Simulation summary

formula, space group, functional, result
ordered SrSe0.5S0.5, "P4/mmm, tetragonal", DFT (PBE), compression modulus 45 GPa
ordered Sn0.5Ge0.5, "Iba2, orthorhombic", r2SCAN meta-GGA, "density of states within about 0.4 eV of the Fermi energy 0.203 states/eV per atom; mixing enthalpy (reference states: Sn and Ge, both in space group Ia-3) 27.03 meV per atom"